First-principles data

[r²SCAN+rVV10//rev-vdW-DF2] the reaction Al(C2H5)2Br* → Al(C2H5)Br* + C2H5* on Al/Sc-terminated Al3Sc(111) (remark: this method puts whole depositions too far uphill): reaction energy at infinite separation of the adsorbed species = -0.20 eV
[rev-vdW-DF2] decomposition of surface-bound CH3CN to surface-bound CH2CN and hydrogen adatom on Cu(111) (remark: not checked against measurements): reaction energy at infinite separation of the adsorbed species = 0.56 eV
[rev-vdW-DF2 on r²SCAN+rVV10 geometries] amorphous carbon-doped silicon oxide (SiCOH) with a methyl/Si molar ratio of one third (represented by Si30C10O55H30), reaction Si-CH3 + HF → Si-F + CH4 of one molecule with one Si-CH3 bond, scission of a representative 1.83 Å bond, with 3 O and 1 C around the attacked silicon and 3 H and 1 Si around the leaving carbon, whose other bonds lie 110°, 110° and 112° from it (remark: the same calculation in r2SCAN+rVV10 missed its lab check on reaction energies; the glass is a bond-switching model): final-state energy relative to the free reactant molecule and pristine glass (by-product in the gas phase, negative if exoergic) = -1.36 eV
[optB88-vdW//rev-vdW-DF2] reaction SiHN(C(CH3)(NCH3))(CH3)* → SiN(C(CH3)(NCH3))(CH3)* + H* on Sc/Si-terminated ScSi(010) (axes c < a < b) (remark: not checked against measurements; the program warned about an electronic state): reaction energy at infinite separation of the adsorbed species = -0.21 eV
[rev-vdW-DF2] the reaction C2H5* → CH3CH* + H* on Co/Si-terminated CoSi(100) (remark: not checked against measurements): reaction energy at infinite separation of the adsorbed species = 0.31 eV
[rev-vdW-DF2] dissociation of adsorbed CH3C(CH2)CH3 into adsorbed CH3C(CH)CH3 and an adsorbed H atom on Al-terminated γ-TiAl(110) (remark: not checked against measurements): reaction energy at infinite separation of the adsorbed species = -0.33 eV
[r²SCAN+rVV10] amorphous WO3 with 4.1 OH per nm² (a model of tungsten's native oxide), reaction MoCl5 → MoCl4* + Cl* at a full inhibitor layer of butylphosphonic acid (bound by BuPO3H2 + OH* → PC4H10O3* + H2O; 1.4 per nm²), less one molecule per cell,, 1.46 nm² cell (remark: not checked against measurements; one patch of a glass that a learned potential made): energy change of reaction from isolated reactants to adsorbed products = -1.04 eV
[optB88-vdW//rev-vdW-DF2] the reaction CH2C(O)CHCC(C)CC* + O* → CHC(O)CHCC(C)CC* + OH* on Ru(10-11) (remark: not checked against measurements): reaction energy at infinite separation of the adsorbed species = 0.54 eV